Simulation summary

SevenNet-l3i5 (machine-learned potential) gives Nb2Ni2GeSi3 (Pm) (remark: doubtful: it relaxed to a cell whose proportions differ from the given one's by over 8%) a lowest optical-branch frequency at the BZ center (negative for an imaginary mode) of 112.6 1/cm.
DFT-PBEsol gives BAlN2 (R3m) a lowest optical-branch frequency at the BZ center (negative for an imaginary mode) of 300.7 1/cm.
vdW-DF-cx predicts that wurtzite MgSe (P63mc) has a lowest optical-branch frequency at the BZ center (negative for an imaginary mode) of 52.97 1/cm.
DFT (r2SCAN) gives thorium titanate (C2/c) (-1% axial strain in the [010] direction) a lowest optical-branch frequency at the BZ center (negative for an imaginary mode) of 79.24 1/cm, an average electronic part of the relative permittivity of 5.245 and a directionally averaged long-wavelength refractive index of 2.290.
MACE-MPA-0 (machine-learned potential) gives PbTiO3 (R3m) (on the lattice of BaTiO3) a lowest optical-branch frequency at the BZ center (negative for an imaginary mode) of 55.01 1/cm.
DFT-PBE gives MoTi (Cmmm) a lowest optical-branch frequency at the BZ center (negative for an imaginary mode) of 169.0 1/cm.
DFT-PBE predicts that GaInAsBi (R3m) has a lowest optical-branch frequency at the BZ center (negative for an imaginary mode) of 35.07 1/cm.
DFT-PBEsol predicts that AlGa2SbAs2 (P3m1) has a lowest optical-branch frequency at the BZ center (negative for an imaginary mode) of 44.92 1/cm.